Calculated properties

We ran DD-PBE0 on HSE06 geometries on the H_{i}–Y_{Hf} complex in ferroelectric orthorhombic HfO2 (charge -1, spin 1/2, about C1 symmetry, nucleus: O with 4 Hf at 2.10 to 2.27 Å and 1 H at 2.29 Å, 2.29 Å from the atom with the most spin) (remark: this charge is never the stable one; the electron may be partly the host's own) and found that its isotropic ¹⁷O hyperfine coupling a is -24.7 MHz, its axial ¹⁷O hyperfine coupling b (A∥ = a + 2b) is -6.04 MHz, its quadrupole coupling eQVzz/h of ¹⁷O is -1.34 MHz and its net spin on the atom (in its Voronoi cell) is 0.038 electrons.
When Rh on Al's site in alpha-Al2O3 in R-3c (charge +1, spin 1/2, about C1 symmetry, nucleus: O with 3 Al at 1.89 to 2.05 Å and 1 Rh at 1.97 Å, 1.97 Å from the atom with the most spin) is calculated with r2SCAN on HSE06 geometries (remark: in a test radical the isotropic part was over 25% off the all-electron value), the isotropic ¹⁷O hyperfine coupling a is -4.02 MHz and the axial ¹⁷O hyperfine coupling b (A∥ = a + 2b) is -6.09 MHz.